Calculated properties

| crystal | space group | theory | result | experiment |
|---|---|---|---|---|
| Au1 Rb1 Sn1 Te3 | Ibam | r2SCAN meta-GGA | density 5.59 g/cm³; energy above competing phases -4 meV/atom; cohesive energy 2.87 eV/atom | - |
| Ca1 Mg3 O4 | Pm-3m | r2SCAN meta-GGA | density 3.45 g/cm³; energy above competing phases 154 meV/atom; cohesive energy 5.20 eV/atom | - |
| Al1 Re2 W1 | Fm-3m | r2SCAN meta-GGA | density 16.44 g/cm³; energy above competing phases 45 meV/atom; cohesive energy 6.77 eV/atom; states at Fermi level 0.46 per eV per atom | - |
| Ba4 O12 Sn1 Te1 Zr2 | R3 | r2SCAN meta-GGA | density 6.49 g/cm³; energy above competing phases 74 meV/atom; cohesive energy 5.83 eV/atom | - |
| Br4 O6 Os3 | Pmmm | r²SCAN+rVV10 | density 6.88 g/cm³; energy above competing phases 41 meV/atom; cohesive energy 4.51 eV/atom; states at Fermi level 0.49 per eV per atom | - |
| In1 Rh1 S3 | I41/amd | r2SCAN meta-GGA | density 4.99 g/cm³; energy above competing phases 25 meV/atom; cohesive energy 4.01 eV/atom | - |
| Be3 Ni1 | Fm-3m | r2SCAN meta-GGA | density 4.26 g/cm³; energy above competing phases 36 meV/atom; cohesive energy 4.27 eV/atom; states at Fermi level 0.29 per eV per atom | - |
| TiV2O7 | P21/c | r²SCAN+U | density 2.84 g/cm³; energy above competing phases 28 meV/atom | - |
| Li2SrSiTe4 | P3121 | r²SCAN+rVV10 | density 4.27 g/cm³; energy above competing phases 33 meV/atom; cohesive energy 3.46 eV/atom | - |
| Hf1 O4 Sn1 | Pmmm | r2SCAN meta-GGA | density 8.10 g/cm³; energy above competing phases 25 meV/atom; cohesive energy 6.31 eV/atom | - |
| tetragonal WO3 | P4/ncc | r²SCAN+U | density 7.11 g/cm³; energy above competing phases -53 meV/atom | WO3 (monoclinic, P21/c): density = 7.2 g/cm³ |
| As3 Li1 O8 | Cmmm | r2SCAN meta-GGA | density 5.47 g/cm³; energy above competing phases 76 meV/atom; cohesive energy 4.09 eV/atom | - |
| Ge2 Si6 Ti1 V3 | C222 | r2SCAN meta-GGA | density 5.32 g/cm³; energy above competing phases 106 meV/atom; states at Fermi level 0.42 per eV per atom | - |
| Nb1 O6 Ti1 Zn2 | R-3 | r2SCAN meta-GGA | density 4.76 g/cm³; energy above competing phases 66 meV/atom; cohesive energy 5.57 eV/atom | - |
| B6 Cr1 Li2 Mg1 P12 Re2 | Cmc21 | HSE06 hybrid DFT | density 4.70 g/cm³; energy above competing phases 100 meV/atom | - |
| Cs3 N6 Na1 Re2 | Cc | r2SCAN meta-GGA | density 5.32 g/cm³; energy above competing phases 40 meV/atom; cohesive energy 4.34 eV/atom | - |
| Ge6 Ir7 Y4 | Im-3m | r2SCAN meta-GGA | density 12.15 g/cm³; energy above competing phases -71 meV/atom; cohesive energy 6.21 eV/atom; states at Fermi level 0.30 per eV per atom | - |
| Y2CF2 | R-3m | r2SCAN meta-GGA | density 5.05 g/cm³; cohesive energy 6.18 eV/atom | - |
| Rb4Cu6O5 | P31m | r²SCAN+U | density 4.10 g/cm³; energy above competing phases 26 meV/atom | - |
| Cr3 La1 O6 | C2/m | r²SCAN+U | density 5.10 g/cm³; energy above competing phases 49 meV/atom | - |
| Ag3 Al1 Te3 | P21 | r²SCAN+rVV10 | density 6.27 g/cm³; cohesive energy 3.16 eV/atom | - |
| B5CN4 | Immm | r2SCAN meta-GGA | density 2.11 g/cm³; energy above competing phases 129 meV/atom; cohesive energy 6.76 eV/atom; states at Fermi level 0.05 per eV per atom | - |
| ZnS2 | Pa-3 | r2SCAN meta-GGA | density 4.09 g/cm³; energy above competing phases 145 meV/atom; cohesive energy 2.97 eV/atom | - |
| Ca1 O6 Pt1 Rh2 | Cmmm | r2SCAN meta-GGA | density 7.71 g/cm³; energy above competing phases -3 meV/atom; cohesive energy 4.96 eV/atom; states at Fermi level 0.29 per eV per atom | - |